DFT results

Crystal	Case	Functional	Remark	C 1s XPS peak position on a Fermi-referenced binding-energy scale calibrated with one measured line [eV]
pristine Mo(110)	C atom (bonded to O and Ru, and to 3 Mo of the surface) of intact adsorbed RuCpEt(CO)2, θ = 0.89 nm⁻²	RPBE ΔSCF on r²SCAN+rVV10 geometries	its lab check passed, but had no case like this	284.72